First-principles data

HfPtGe in Pnma, non-spin-polarized
functional: r2SCAN
theoretical band gap Eg: 0.0 eV

AgZn2GaS4 in I-4, light: lamp, lifetime: 1, gap: HSE06, bands: semilocal
functional: AMSET (on r2SCAN's bands)
electron mobility μn in the solar cell: 301.9 cm² V⁻¹ s⁻¹
hole mobility μp in the solar cell: 36.1 cm² V⁻¹ s⁻¹

CdGaSbS in R3m
functional: r2SCAN
density: 5.13 g/cm³
cohesive energy (E_coh): 2.86 eV atom⁻¹

(010)-oriented wurtz-stannite Ag2CdGeS4 surface
functional: r2SCAN+rVV10
γ_surf: 0.3 J m⁻²

NaInS2 in R-3m
functional: HSE06
theoretical band gap Eg: 2.8 eV
experimental value: band gap 2.3 eV

HfZr2Sn4Sb2 in C2
functional: r2SCAN
magnetic moment: 0.0 μ_B/atom

CsCeMnO3 in Cmcm
functional: r2SCAN+U
bulk modulus K: 44 GPa

CdSiAsP in Cc
functional: DD-RSH-CAM with spin-orbit coupling
offset of the lowest direct gap above the band gap calculated with DD-RSH-CAM: 0.00 eV

cubic Laves phase lanthanum dialuminide in Fd-3m
functional: r2SCAN
bulk modulus K: 70 GPa
experimental value: bulk modulus 69 GPa

BiSc4Te3 in I4/mmm
functional: r2SCAN+rVV10
bulk modulus K: 69 GPa

SrZn2O3 in Immm
functional: the RPA on formation and cohesion (on r2SCAN's orbitals)
RPA-calculated E_form: -2.14 eV atom⁻¹
E_coh (RPA): 3.99 eV atom⁻¹

Na2Ti3O7 (disodium trititanate) in P21/m
functional: r2SCAN
shear modulus G: 46 GPa
modulus of elasticity: 121 GPa